First-principles data

Compound	Symmetry	Case	Functional	Remark	Result
the reactant complex of the gas-phase abstraction Nb((CH3)3CN)(N(CH3)2)3 + CH3 → Nb((CH3)3CN)(CH3NCH2)(N(CH3)2)2 + CH4	-	doublet	PW6B95-D3(BJ)//ωB97X-D3(BJ)	not checked against measurements	enthalpy relative to the separated reactants at 298 K -10.1 kJ/mol
a single Mn adatom at a close-packed step of Al(100)	-	-	transition-state theory on r2SCAN+rVV10	this method missed its lab check on barriers; the adatom is metastable, as it's lower once it enters or rearranges the surface	step-edge diffusion hop rate per path along the lower side of the step at 25 °C 6e+06 s⁻¹; step-edge diffusion hop rate per path along the lower side of the step at 100 °C 8.8e+07 s⁻¹; step-edge diffusion hop rate per path along the lower side of the step at 250 °C 1.9e+09 s⁻¹; step-edge diffusion hop rate per path along the lower side of the step at 400 °C 1e+10 s⁻¹
polar orthorhombic (Pca21) Hf0.5Zr0.5O2 with La on 6.25% of the cation sites and H on 3.12% of the anion sites	-	stress-free, one quasi-random Hf15Zr15La2O62H2 cell	DFT (LDA)	not checked against measurements	BH 217 GPa; VRH shear modulus 106 GPa
the reaction cyclo[CCHCHCHCHCH]* → cyclo[CCCHCHCHCH]* + H* on Si/Ti-terminated C54-TiSi2(131) (axes a < b < c)	-	-	r2SCAN+rVV10//rev-vdW-DF2	the same calculation in rev-vdW-DF2 missed its lab check	forward barrier Ea,fwd, referenced to the adsorbed reactant 0.90 eV
surface reaction HCOOH* → COOH* + H* over Ir(111) in the presence of 1.9 adsorbed acac groups per nm²	-	1.61 nm² cell, acac: acetylacetonate	r2SCAN+rVV10//rev-vdW-DF2	the same calculation in rev-vdW-DF2 missed its lab check on clean surfaces' barriers; the clean surface's cell may differ in width	transition-state energy relative to that on the clean surface, both referenced to the gas phase -0.22 eV
SiO2 on Si(001), 1.5% biaxial tensile strain	-	Si atom (bonded to 1 O at 1.66 Å and 3 Si at 2.34 to 2.39 Å; 2.4 Å from the defect's centre; 3.5 Å into the Si from the interface) at a Si vacancy (charge +2; 2.1 Å into the Si from the interface) in a stack	HSE06 ΔSCF	atoms' shifts narrowly missed their lab check; one small model of the interface; atoms move off their sites; the frozen core made Si's shifts 12% too large in test molecules	Si 2p core-level shift (CLS) referenced to the same atom in the defect-free cell 1.70 eV
a bilayer of HfSSe (S-Hf-Se from the bottom) on HfSe2 in AbC BcA stacking	-	sites lettered from the bottom, anions in capitals, strained to a common lattice	rev-vdW-DF2 with spin-orbit coupling	not checked against measurements; rough, as the gap is nearly or fully closed	absolute Γ-point VBM position (referenced to the vacuum above) -5.437 eV; fraction of the VBM state localized on layer 1 from the bottom 99 %; fraction of the VBM state localized on layer 2 from the bottom 1 %; conduction band minimum at M relative to the top vacuum level -5.336 eV; CBM weight on layer 1 from the bottom 58 %; CBM weight on layer 2 from the bottom 42 %
dititanium nitride	P4_2/mnm	vacancy-mediated Ir diffusion, on Ti's site, paired with a vacancy of Ti	DFT-r2SCAN	this method missed its lab check	activation energy of diffusion at a fixed vacancy concentration 1.74 eV
La-doped cubic SrTiO3 (Pm-3m) with 6.25% of the Sr sites substituted (1.0×10²¹ cm⁻³)	-	periodic array of neutral dopants, at the undoped r2SCAN lattice, no spin-orbit coupling	HSE06 on r2SCAN geometries	not checked against measurements; forms that distort the whole host were lower	penetration of the Fermi level into the conduction band 0.177 eV
adsorbate-free Mo(110)	-	band of the in-plane vibration of H bonded to three Mo (mixed with the up-and-down vibration of H bonded to three Mo; the 2nd highest in wavenumber of 3 such; one mode per cell) at the reacting site before the step SiH2* → SiH* + H* (earlier: SiH4 dissociates at its bond to H, then the fragment gives H to the face), 1.1 nm² cell	DFT-PBEsol	such values missed their lab check in r2SCAN+rVV10	harmonic frequency ω 845 1/cm
wet-etch step in which HF in water breaks the Si-N bond of the SiBN cluster model SiF3-NHBH2	-	3 further explicit waters, etchant at 1 mol/L, associative path	ωB97M-V/SMD//B3LYP-D4	this method missed its lab check; the change with temperature is unreliable; ωB97M-V's Si-N barriers are far below those from measured etch rates	largest free energy barrier at 80 °C measured from the reactants or any preceding minimum 53.2 kJ/mol; base-10 logarithm of the per-bond Eyring rate in s⁻¹ at 80 °C and an etchant concentration of 1 mol L⁻¹ 5.0
a-In-Nb-O (In:Nb = 5:1) containing an H_i defect	-	mean over sites	DFT-r2SCAN	a learned potential made the glass; not checked against measurements; leaves out levels buried in the valence band, so may be too shallow; some of its traps are shallow in r2SCAN, and may ionise in a larger cell	filled Kohn–Sham defect state relative to the conduction-band bottom, charge -1, hydroxyl neighbouring two trapped electrons -0.76 eV
oxidation of the Ga–P bond in the GaP cluster model Ga(OH)2(H2O)-PH2 by Cl2 in aqueous solution	-	3 further explicit waters, etchant at 1 mol/L, multistep oxidation	ωB97M-V/C-PCM//B3LYP-D4	this method missed its lab check; includes the metal's uptake of water; the metal may hold too few waters	Gibbs energy of the intermediate relative to the separated reactants (with the bond whole and no new group other than water on the metal after the oxidant has split, 25 °C) -234.5 kJ/mol
amorphous InGaZnO_x (In/Ga/Zn molar ratio 1/3/2)	-	96 O atoms, defect-free, quenched sample 8	DFT-r2SCAN	not checked against measurements; a learned potential made the glass	mean initial-state O 1s core-level shift (CLS) of the 23 sites with 2 Ga and 1 Zn nearest neighbours, relative to the mean binding energy of all O sites 0.10 eV; initial-state O 1s core-electron binding energy (CEBE) relative to the mean of all O atoms, averaged across the 5 with bonds to 3 Ga 0.41 eV; mean initial-state O 1s core-level shift (CLS) of the 4 sites with 1 Ga and 2 Zn nearest neighbours, relative to the mean binding energy of all O sites -0.22 eV; mean initial-state O 1s core-level shift (CLS) of the 4 sites with 1 Ga and 3 Zn nearest neighbours, relative to the mean binding energy of all O sites 0.08 eV; mean initial-state O 1s core-level shift (CLS) of the 7 sites with 2 In and 1 Ga nearest neighbours, relative to the mean binding energy of all O sites -0.11 eV; average initial-state O 1s XPS chemical shift from the overall mean binding energy for the 3 atoms coordinated to 2 In, 1 Ga and 1 Zn -0.07 eV
non-crystalline MgSiO3	-	one Ne atom, at one cell's lowest site, centred 2.7 Å from the nearest atom of the undisturbed glass, closest contact Ne to O 2.83 Å	r2SCAN+rVV10	not checked against measurements; a learned potential made the glass; bonds of the glass change; counted from a lower form of the glass	gas insertion energy E_ins (w.r.t. the free gas, negative for binding) -0.14 eV; zero-point energy (ZPE) contribution to the energy of solution 0.01 eV
beta-gallium oxide	C2/m	Ge(Ga)-N(O), charge +1, spin 1/2, on the Ga site with 4 O at a mean 1.84 Å and the O site with 3 Ga at a mean 1.87 Å, about C1 symmetry, nucleus: O with 3 Ga at 1.85 to 1.95 Å, 2.66 Å from the atom with the most spin	DFT-HSE06	-	p-projected spin magnetization within the atom's PAW sphere 0.055 electrons
interstitial Cl in a TiN(001)/a-HfO2/TiN(001) stack	-	2.3 Å from the electrode's outer plane at interface 1, 8.6×10¹³ per cm²	DFT-HSE06	one site in one model; the defect moves or rebonds away from this site; includes a wider rearrangement of the stack; only its sign was checked against measurements	electron barrier shift (positive for an increase in effective work function) 0.07 eV
α-cristobalite SiO2(101) with 4.9 single silanols per nm²	-	reaction Ge-O-H* + LaCp3 → Ge-O-La(C5H5)2* + CpH (next cycle's ligand exchange; following O-H* + GeCl4 → O-GeCl3* + HCl and then O-GeCl3* + H2O → O-GeCl2(OH)* + HCl and then O-GeCl2(OH)* + H2O → O-GeCl(OH)2* + HCl and then O-GeCl(OH)2* + H2O → O-Ge(OH)3* + HCl; the grafted Ge is bonded to one O of the surface), 1.63 nm² cell	r2SCAN+rVV10	-	ΔZPE‡ relative to the adsorbed pre-reaction complex -0.15 eV; ΔZPE‡ relative to the separated reactants -0.14 eV; zero-point vibrational energy (ZPVE) correction to the adsorption energy prior to reaction 0.01 eV; zero-point energy correction to the reaction energy (separated reactants to separated products) -0.03 eV
Ga3AlP4	P-43m	Pd(Ga) center, an ordered alloy, in the growth that favours it most, with chemical potentials relative to the elements of -0.74 eV for Pd and -0.68 eV for Ga	r2SCAN with HSE06 band edges	not converged with the cell's size; not checked against measurements	ΔEf(q = +2) with the Fermi energy at the VBM 1.89 eV
conversion of Si(OH)(NH2)2(OSiH3) and H2O2 to Si(OH)(NH2)2(OOH) and SiH3(OH) in an aqueous medium	-	undissociated molecules at 1 mol/L in pure water, no explicit solvent	ωB97M-V/SMD//B3LYP-D4	checked against only a few measurements	ΔrG(25 °C) 24.3 kJ/mol; ΔE_elec of reaction 28.2 kJ/mol
adsorbate-free Cu(111)	-	C atom (bonded to 3 H and N) of intact adsorbed HNEtMe, coverage 1.14 per nm²	r2SCAN ΔSCF on r2SCAN+rVV10 geometries	its lab check passed, but had no case like this	BE(C 1s) relative to the Fermi edge with single-line experimental calibration 285.81 eV
amorphous Ga-Zn-O with Ga:Zn = 2:1	-	O atom (of a hydroxyl; neighbours Ga at 1.88 Å (which has 4 O), Ga at 1.93 Å (5 O); H at 0.973 Å; 0.97 Å from the defect) at interstitial H (charge +1; as a hydroxyl; nearest metals Ga at 2.5 Å, Ga at 2.6 Å, Ga at 2.7 Å, Zn at 2.9 Å and Ga at 2.9 Å)	LAK ΔSCF on r2SCAN geometries	a learned potential made the glass; includes a lasting rearrangement of the glass; without the cell's charged background, about 0.2 eV higher per unit of positive charge	ΔBE(O 1s) relative to the O mean in the defect-free film 1.76 eV
ZrSiO4	I41/amd	P on Si's site next to interstitial H, charge -1, spin 1/2, about C1 symmetry, nucleus: Si with 4 O at 1.62 to 1.63 Å, 3.01 Å from the atom with the most spin	DD-PBE0 on HSE06 geometries	this charge is never the stable one	net spin within the atom's Voronoi cell 0.000 electrons
bare TiN(111), ending in Ti	-	surface Ti atom (bonded to 3 N, and to 3 O of the adsorbate; 0.1 Å above the adsorbate-free surface's top heavy atom) beside reacted RuO4 (split into Ru (on Ti) and 4 × O (on Ti)), coverage 1.08 per nm²	RPBE ΔSCF on r2SCAN+rVV10 geometries	its lab check passed, but had no case like this; its calibration, in a metal, may not carry over; other products may be lower	BE(Ti 2p3/2) relative to the Fermi edge with single-line experimental calibration 455.30 eV
α-Al2O3	R-3c	Bi on Al's site, charge +1, spin 1/2, about C3 symmetry, nucleus: Al with 6 O at 1.84 to 1.98 Å, 3.23 Å from the atom with the most spin, mean of 3 alike	r2SCAN on HSE06 geometries	-	e²qQ/h of ²⁷Al 3.10 MHz; net spin within the atom's Voronoi cell -0.001 electrons
amorphous In-Ga-Zn oxide (In:Ga:Zn = 1:1:2)	-	O atom (bonded to 2 In and 1 Ga; 3.06 Å from the defect) at interstitial H (charge -1; as H on metal; nearest metals Zn at 1.7 Å, In at 2.0 Å, In at 2.8 Å, Zn at 3.1 Å and Ga at 3.4 Å)	DFT-r2SCAN	not checked against measurements; a learned potential made the glass; usually not the lowest form at this charge; without the cell's charged background, about 0.2 eV higher per unit of positive charge; with the core hole its sign may differ	O 1s XPS binding energy shift (initial-state approximation) referenced to the mean of all O sites in the defect-free film -0.18 eV; change in the atom's initial-state O 1s binding energy on introducing the defect -0.24 eV
6-layer WSe2 multilayer stacked AbA BcB CaC AbA BcB AbA from the bottom up	-	sites lettered from the bottom, anions in capitals	r2SCAN+rVV10	not checked against measurements	absolute Γ-point VBM position (referenced to the vacuum above) -5.056 eV; fraction of the VBM state localized on layer 1 from the bottom 0.00 %; fraction of the VBM state localized on layer 2 from the bottom 2 %; fraction of the VBM state localized on layer 3 from the bottom 12 %; fraction of the VBM state localized on layer 4 from the bottom 35 %; fraction of the VBM state localized on layer 5 from the bottom 40 %
amorphous In-Ga oxide (In:Ga = 1:1)	-	O atom (bonded to 3 In and 1 Ga; 3.98 Å from the defect) at interstitial H (charge +1; as a hydroxyl; nearest metals Ga at 2.5 Å, In at 2.7 Å, In at 2.7 Å, Ga at 2.8 Å and In at 3.1 Å)	HSE06 on r2SCAN geometries	such values missed their lab check; a learned potential made the glass	¹⁷O QCC (C_Q) 1.72 MHz
amorphous InGaZnO4 of low density (4.75 g/cm³)	-	Ga atom (bonded to 4 O; 3.76 Å from the defect) at two interstitial H from a split H2 (charge 0; as one H on metal and a hydroxyl; the metals nearest to either H are Zn at 1.9 Å, In at 1.9 Å, Ga at 2.4 Å, In at 2.5 Å and Zn at 3.2 Å)	DFT-r2SCAN	such values missed their lab check; a learned potential made the glass; the sign means little, as η is near 1	C_Q(⁷¹Ga) -15.5 MHz; electric-field-gradient (EFG) asymmetry η 0.95
amorphous In-Zn-O with In:Zn = 1:2	-	O atom (bonded to 1 In and 3 Zn; 3.77 Å from the defect) at an O vacancy holding one H (charge -1; as H on metal; the missing O was bonded to 2 In and 2 Zn; nearest metals Zn at 1.9 Å, In at 1.9 Å, Zn at 2.4 Å, In at 2.6 Å and Zn at 3.0 Å)	DFT-r2SCAN	not checked against measurements; a learned potential made the glass; it may ionize in a larger cell; metals trap two of the electrons, and in HSE06 such forms are almost never as stable as charge +1; without the cell's charged background, about 0.2 eV higher per unit of positive charge; with the core hole its sign may differ	O 1s XPS binding energy shift (initial-state approximation) referenced to the mean of all O sites in the defect-free film -0.24 eV; change in the atom's initial-state O 1s binding energy on introducing the defect -0.25 eV
the aqueous cleavage of the Si-O bond of SiF-O at a corner of the prism Si6O9, on the edge between its two triangles, whose other corners bear H (a cluster model of SiO2) by HF with H3O⁺	-	3 further explicit waters, etchant at 1 mol/L, its parts already together, associative path	ωB97M-V/C-PCM//B3LYP-D4	this method missed its lab check	Gibbs free energy of the reactant complex relative to the separated reactants at 25 °C 42.5 kJ/mol; Gibbs free energy of the first transition state (Si-F bond formation and H transfer) relative to the separated reactants at 25 °C 72.2 kJ/mol; free energy of the adduct intermediate relative to the isolated reactants at 25 °C 65.8 kJ/mol; free energy of the second transition state (Si–O bond breaking and hydrogen transfer) with respect to the isolated reactants at 25 °C 68.1 kJ/mol; free energy of the product complex with respect to the isolated reactants at 25 °C 21.6 kJ/mol
rhodium	Fm-3m	step edge parallel to [1-10] between (110) terraces, unreconstructed, one layer high	r2SCAN+rVV10 on rescaled PBEsol geometries	this method missed its lab check; not converged with the slab's thickness or the k-mesh; run without spin, though a magnetic state lies lower	isolated-step energy per unit length (extrapolated from terrace widths of 5.7 to 13.2 Å) 3.8 meV/Å